Simulation summary

r2SCAN meta-GGA gives chromium at the titanium position in anatase titanium dioxide (net spin 1 μB at charge +3 and 2 μB at charge +2) (remark: the same atoms are lower as another defect; the spin is unsure; a lower electronic state was found; the carrier changes its orbital on the way; such barriers missed their lab check, and real ones can be far lower) a Marcus-theory energy barrier to electron capture, initial charge +3 of 0.41 eV. r2SCAN meta-GGA gives a zirconium–silicon defect pair (Zr_La–Si_La) in hexagonal lanthanum oxide (P-3m1) (in its lowest form at each charge) (remark: not checked against measurements) a lowest principal value of the defect elastic dipole, q = +2, Fermi energy at the valence-band maximum (expansion positive) of -23.2 eV, an intermediate principal component of the defect elastic dipole in charge state +2, Fermi energy at the valence-band maximum, positive for a defect that expands the host of -19.5 eV and a largest principal value of the elastic dipole tensor in charge state +2 with the Fermi level at the VBM (positive for lattice expansion) of 4.3 eV. DFT (PBEsol) gives nickel trialuminide (NiAl3) (Pnma) (cementite-type structure, axes c < a < b, in tension along [100], other stresses relaxed) a true tensile stress σ at ε = 15% of 11.7 GPa. HSE06 hybrid DFT predicts that N on O's site next to a vacancy of Y in cubic Y2O3 (Ia-3) (charge -3, spin 1/2, on the Y site with 6 O at a mean 2.28 Å, about C1 symmetry, nucleus: Y with 1 N at 2.22 Å and 5 O at 2.27 to 2.36 Å, 2.22 Å from the atom with the most spin) has a ∫(ρ↑ − ρ↓) dV over the atom's Voronoi cell of 0.008 electrons, a l = 0 projected spin population in the atom's PAW sphere of -0.001 electrons, a p-projected spin magnetization within the atom's PAW sphere of 0.002 electrons, a d contribution to the site's PAW-sphere spin magnetisation of 0.005 electrons and a f-orbital spin population in the atom's PAW sphere of 0.004 electrons. LAK ΔSCF on r2SCAN geometries predicts that a Zn atom (neighbours O at 1.87, 1.98, 2.00 and 2.47 Å; nearest metal Zn at 2.87 Å; 3.32 Å from the defect) at an O vacancy (charge +2; the missing O was bonded to 3 Ga; nearest metals Ga at 2.3 Å, Ga at 2.3 Å, Ga at 2.9 Å, Ga at 3.0 Å and Zn at 3.3 Å) in gallium zinc oxide (amorphous, 5 Ga per 1 Zn) (remark: not checked against measurements; a learned potential made the glass; includes a lasting rearrangement of the glass; without the cell's charged background, about 0.2 eV higher per unit of positive charge) has a Zn 2p core-level binding energy shift relative to the Zn average in the defect-free film of 0.58 eV. r2SCAN meta-GGA gives substitutionally H-doped MgZnO2 (Pmc21, 6.25% of O sites, 2.6×10²¹ cm⁻³) (ordered alloy, periodic array of neutral dopants, site beside 2 Mg and 2 Zn, at the undoped r2SCAN lattice, site symmetry m, no spin-orbit coupling) (remark: not checked against measurements; another form is close in energy, and other methods may prefer it) a number of conduction electrons per impurity atom of 1. harmonic transition-state theory on r2SCAN+rVV10//rev-vdW-DF2 predicts that the reaction Ru(PhEt)(chd)* + O* → Ru(cyclo[C(CHCH3)CHCHCHCHCH])(chd)* + OH* on Ru(10-11) (PhEt: ethylbenzene, chd: 1,3-cyclohexadiene) (remark: the same calculation in rev-vdW-DF2 missed its lab check on barriers; an adsorbed state has a lower form, perhaps behind a barrier) has a log10 of the forward rate constant in s⁻¹ at 200 °C, per site at unit coverages of -3.5, a log10 of the forward rate constant in s⁻¹ at 300 °C, per site at unit coverages of -0.6 and a log10 of the forward rate constant in s⁻¹ at 400 °C, per site at unit coverages of 1.5. TASK on r2SCAN+rVV10 geometries predicts that γ-InSe (R3m) with 2 % of the In atoms substituted by Ge, i.e. 3.4×10²⁰ Ge per cm³ (bulk layered crystal, periodic array of neutral dopants, site beside 3 Se and 1 In (in its layer's upper half, along z), at the undoped r2SCAN+rVV10 lattice, site symmetry 3m, no spin-orbit coupling) (remark: not checked against measurements; another form is close in energy, and other methods may prefer it) has a M_tot per dopant of 1 μ_B, a μ(Ge) of 0.17 μ_B and a magnetic moment on the ligands of Ge of 0.32 μ_B. ωB97M-V/SMD//B3LYP-D4 gives the aqueous cleavage of the Si-O bond of Si(C(CH3)3)(CH3)2-OSiH3 (a cluster model of a silylated oxide or low-k film) by H3PO4 (3 further explicit waters, etchant at 1 mol/L, direct path with no adduct) (remark: this method missed its lab check) an E_elec(RC) rel. to isolated reactants of -37.0 kJ mol⁻¹, an electronic energy of the transition state relative to the separated reactants (Si-O forms, Si-O breaks and 3 H transfers) of 65.8 kJ/mol and an electronic energy of the post-reaction complex with respect to the separated reactants of -48.3 kJ mol⁻¹. LAK on r2SCAN geometries predicts that a Ga atom (bonded to 4 O at 1.81 to 1.87 Å) (the 2nd highest in coupling of 3 such) in gallium zinc oxide (amorphous, 1 Ga per 1 Zn) (defect-free, quenched sample 8) (remark: such values missed their lab check; a learned potential made the glass) has a C_Q(⁷¹Ga) of 10.2 MHz. r2SCAN + T-matrix and Boltzmann transport predicts that iridium at the aluminum position in w-aluminum nitride (charge -1, 3 unpaired electrons, no free-carrier scattering, 1e20 defects/cm³) (remark: this method missed its lab check on dopants that give free carriers; leaves out scattering by the defect's spin or reorientation) has a mode-averaged phonon scattering rate at 2 THz due solely to defect-induced mass disorder of 8.2 ns⁻¹, a mode-averaged phonon scattering rate at 3 THz due solely to defect-induced mass disorder of 160 ns⁻¹, a mode-averaged phonon scattering rate at 4 THz due solely to defect-induced mass disorder of 530 ns⁻¹, a mode-averaged phonon scattering rate at 6 THz due solely to defect-induced mass disorder of 86 ns⁻¹, a mode-averaged phonon scattering rate at 8 THz due solely to defect-induced mass disorder of 56 ns⁻¹ and a mode-averaged phonon scattering rate at 12 THz due solely to defect-induced mass disorder of 76 ns⁻¹. DFT (PBEsol) gives the band of the rock of CH3 bonded to C (mixed with the rock of CH2 bonded to two C; twist of CH2 bonded to two C; one mode per cell) at the reacting site after the step Si-H* + Ru(EtCp)(dmpd) → Si-Ru(EtCp)* + Hdmpd (dmpd = 2,4-dimethylpentadienyl) on Si(100)-(2×1), with one H on each dimer atom (1.2 nm² cell) (remark: not checked against measurements; the product may have lower forms; rough, from few k-points) an infrared intensity per cell, sum of the two in-plane polarizations of 5.0 km/mol. ωB97M-V/C-PCM//B3LYP-D4 predicts that the aqueous oxidation of the In-P bond of In(OH)2(H2O)-PH2 (a cluster model of InP) by H2O2 (2 further explicit waters, etchant at 1 mol/L, multistep oxidation) (remark: this method missed its lab check; no saddle was found, so a constrained structure stands in for it; includes the metal's uptake of water; the metal may hold too few waters) has a G(TS2) − ΣG(isolated reactants) for the In–O bond-forming step at 25 °C of -303.4 kJ mol⁻¹. ωB97M-V/C-PCM//B3LYP-D4 predicts that the aqueous cleavage of the Si-Ge bond of Si(OH)-Ge at a corner of a ten-atom cage cut from silicon and capped with H, as on a (111) face, with Si elsewhere (a cluster model of SiGe) by HF2⁻ (3 further explicit waters, etchant at 1 mol/L, associative path) (remark: this method missed its lab check) has a ΔG of the reactant complex vs. separated reactants (25 °C) of 23.5 kJ mol⁻¹, an activation free energy from the separated reactants to the first transition state (Si–F bond formation) at 25 °C of 45.0 kJ mol⁻¹, a ΔG(INT1, adduct) at 25 °C relative to separated reactants of 31.1 kJ mol⁻¹, a Gibbs free energy of the second intermediate (bond cleaved, new group on the central atom) relative to the separated reactants at 25 °C of 30.9 kJ mol⁻¹, a relative Gibbs energy of the third transition state (hydrogen transfer, 25 °C, separated reactants = 0) of 51.3 kJ mol⁻¹ and a G_rel of the product complex (25 °C, reference: infinitely separated reactants) of -30.4 kJ mol⁻¹. HSE06 hybrid DFT predicts that an O vacancy near the interface between amorphous Al2O3 and bixbyite In2O3(001), Al2O3 on top (0.1 Å into the bixbyite In2O3 from interface 2, at a site bonded to 1 Al + 2 In) (remark: one site in one model; this method missed its lab check) has an effective electron correlation energy, U_eff, of the defect in charge state +1 of -0.54 eV. HSE06 hybrid DFT predicts that V_Al-mediated Ga_Al diffusion in B3 aluminum arsenide (path: the lowest for long-range travel, charge -3) (remark: not checked against measurements) has a migration barrier of 1.90 eV. r2SCAN meta-GGA predicts that Cr substituting for Ga at the As core of the full 60° dislocation in gallium arsenide (GaAs) (F-43m) (Burgers vector 1/2⟨110⟩, line along ⟨110⟩, glide plane (111), core structure: glide set, with a 5/7 ring and a single period, one defect per 16.0 Å of line) (remark: not checked against measurements) has a bulk defect level (+1/0) above E_v of 0.17 eV and a bulk defect level (0/-1) above E_v of 0.65 eV. PBE0-D3(BJ)/SMD//B3LYP-D4 predicts that the aqueous cleavage of the Si-N bond of Si(CH3)2(NH2)-NHSiH3 (a cluster model of SiCN) by water (3 further explicit waters, in pure water, associative path) (remark: this method missed its lab check; rough, as its top isn't a saddle; ωB97M-V's Si-N barriers are far below those from measured etch rates) has a Δ‡G at 25 °C (greatest increase from the reactants or any preceding local minimum) of 79.5 kJ mol⁻¹ and a log10 of the per-bond transition state theory rate in s⁻¹ at 25 °C in pure H2O of -1.1. DFT (PBEsol) predicts that the band of the Hf-N stretch of N bonded to two C and Hf (mixed with the N-C stretch of CH2 bonded to C and N; the 2nd highest in wavenumber of 3 such; one mode per cell) at the reacting site after the step O-H* + Hf(NEtMe)4 → O-Hf(NEtMe)3* + HNEtMe on Ge(100)-(2×1), with one OH and one H on each dimer, and every OH on the same side of the row (1.3 nm² cell) (remark: not checked against measurements; the product may have lower forms) has an infrared band strength per cell for out-of-plane polarisation of 0.1 km/mol. r2SCAN+rVV10 predicts that a zero-bias MIM junction of FE Hf0.5Zr0.5O2(001) (Pca2_1) with Ti(0001) on both sides (8 cation planes thick, ordered alloy, hcp Ti strained to fit the film, abrupt single-domain model, polarization counted from cubic fluorite, at the interface that the polarization points toward) (remark: not checked against measurements; the film became distorted at an interface; the film reconstructed here) has a number of contacts from film O to electrode Ti, normalized by interface area of 22.7 per nm², a shortest distance from a film oxygen atom to an electrode titanium atom of 2.04 angstrom, an interatomic distance averaged over O(film)···Ti(electrode) contacts of 2.17 angstrom, a number of contacts from film Hf to electrode Ti, normalized by interface area of 12.6 per nm², a shortest distance from a film hafnium atom to an electrode titanium atom of 2.90 angstrom and an interatomic distance averaged over Hf(film)···Ti(electrode) contacts of 3.22 angstrom. DD-RSH-CAM gives platinum at the gallium position in ordered Ga0.5Al0.5Sb (P-4m2) (an ordered alloy) a nearest-neighbour Pt–Sb distance, charge state +1 of 2.55 angstrom, a displacement of Pt from the lattice site in charge state +1 of 0.17 angstrom, a nearest-neighbour Pt–Sb distance, charge state 0 of 2.57 angstrom, a displacement of Pt from the lattice site in charge state 0 of 0.12 angstrom, a nearest-neighbour Pt–Sb distance, charge state -1 of 2.56 angstrom and a displacement of Pt from the lattice site in charge state -1 of 0.06 angstrom. LAK on r2SCAN geometries predicts that an O atom (bonded to 2 Ga and 1 Zn; to 3 Ga and 1 Zn without the defect; 2.32 Å from the defect) at an O vacancy holding one H (charge -1; as H on metal; the missing O was bonded to 3 Ga; nearest metals Ga at 1.2 Å, Ga at 1.8 Å, Ga at 2.8 Å, Ga at 2.9 Å and Zn at 3.5 Å) in amorphous Ga-Zn oxide (Ga:Zn = 2:1) (remark: such values missed their lab check; a learned potential made the glass; metals trap two of the electrons) has a ¹⁷O QCC (C_Q) of 4.68 MHz. HSE06 on r2SCAN geometries predicts that F-43m AlAs with [S_As] = 1.4×10²¹ cm⁻³ (6.25% of As sites) (periodic array of neutral dopants, at the undoped r2SCAN lattice, no spin-orbit coupling) (remark: not checked against measurements) has a number of conduction electrons per impurity atom of 1 and a computed undoped host band gap of 2.085 eV. PBEsol ΔSCF on r2SCAN+rVV10 geometries gives an N atom (in C6H17N3Zr; bonded to 2 C and Zr; N-C 1.44 to 1.45 Å, N-Zr 2.04 Å; one of 2 alike) of the adsorbed product of the step O-Zr(NMe2)3* + H → O-Zr(NMe2)2(NMeCH2)* + H2 (earlier: Zr(NMe2)4 binds at O-H and loses NMe2 as HNMe2) on α-cristobalite SiO2(101) with 4.9 single silanols per nm² (coverage 0.61 per nm²) (remark: its lab check passed, but had no case like this; the product may have lower forms) a N 1s binding energy (referenced to the vacuum level of the adsorbate-free surface, calibrated to one measured line) of 403.29 eV. r2SCAN meta-GGA gives gallium on the phosphorus sublattice at the B-core 30° Shockley partial dislocation in boron phosphide (BP) (F-43m) (Burgers vector 1/6⟨112⟩, line along ⟨110⟩, glide plane (111), core structure: glide set, with its core atoms paired along the line, one defect per 12.8 Å of line) a shortest interatomic distance from Ga in the bulk crystal (charge state -1) of 2.05 angstrom, a Löwdin charge of Ga in the bulk, charge state -1 of 0.27 e and a Hirshfeld μ(Ga), bulk site, charge state -1 of 0.16 μ_B. LAK on r2SCAN geometries gives an O atom (bonded to 1 In, 1 Ga and 1 Zn; 2.84 Å from the defect) at an O vacancy holding two H (charge +2; as one H on metal and a hydroxyl; the missing O was bonded to 4 In; nearest metals In at 2.1 Å, In at 2.3 Å, In at 2.3 Å, In at 2.6 Å and Ga at 3.5 Å) in amorphous 3:1:2 indium-gallium-zinc oxide (remark: such values missed their lab check; a learned potential made the glass) a ¹⁷O QCC (C_Q) of 4.14 MHz. HSE06 hybrid DFT predicts that silver at the indium position in bixbyite indium oxide (charge +1, spin 1/2, on the In site with 6 O at a mean 2.18 Å, about Ci symmetry, nucleus: In with 6 O at 2.11 to 2.22 Å, 3.84 Å from the atom with the most spin, mean of 2 alike) (remark: the isotropic part lacks core polarization) has an isotropic part of the ¹¹⁵In hyperfine interaction of -8.12 MHz and an anisotropic ¹¹⁵In hyperfine interaction constant b (A∥ = a + 2b) of 0.66 MHz. r2SCAN with HSE06 band edges gives interstitial Cl in Dy2O3 (Ia-3) (with the pure elements as reservoirs) (remark: a lower state may be missing; the guest may have taken a host atom's site; the guest's 4f shell is frozen; not checked against measurements) a midgap formation energy of 1.38 eV. r2SCAN+rVV10 predicts that the band of the symmetric N-H stretch of NH2 bonded to Hf (one mode per cell) at the reacting site before the step N-HfCl2(NH2)* + NH3 → N-HfCl(NH2)2* + HCl (earlier: HfCl4 binds at N-H and loses Cl as HCl, then NH3 replaces the grafted group's Cl with NH2, releasing HCl) on β-Si3N4(0001) with 6.0 NH2 and 6.0 NH per nm² (1.5 nm² cell) (remark: not checked against measurements) has an infrared band strength per cell for out-of-plane polarisation of 0.0 km/mol. HSE06 at r2SCAN's lattice predicts that a hydrogen–carbon defect pair (H_i–C_As) in cubic boron arsenide (charge 0, C3v symmetry, local vibrational mode: the 3rd highest of 9, shared by the defect's H and C, 2-fold degenerate) has a harmonic frequency calculated in the 64-atom host supercell with one k-point of 843 cm^-1. r2SCAN+rVV10 predicts that SiH3(NMe2) adsorbed on bare amorphous HfO2 (coverage 0.84 per nm², intact) (remark: not checked against measurements; one small patch, and a learned potential made the glass) has an adsorption energy (negative if bound) of -2.15 eV. harmonic transition-state theory on rev-vdW-DF2 gives the reaction CoCl2* → CoCl* + Cl* on Si-terminated CoSi2(111) precovered with 9.0 Cl per nm² (1.12 nm² cell) (remark: this method missed its lab check on clean surfaces' barriers; the surface itself rearranges; the layer rearranges into a higher form than its reference, and a lower one may exist; an adsorbed state may be short-lived; the saddle has no imaginary mode on a rigid slab; may include a further rebuilding of the surface; the saddle is mainly another motion than the bond's breaking) a log10(k_f/s⁻¹) at 200 °C of 6.0, a log10(k_f/s⁻¹) at 300 °C of 7.1 and a log10(k_f/s⁻¹) at 400 °C of 7.9.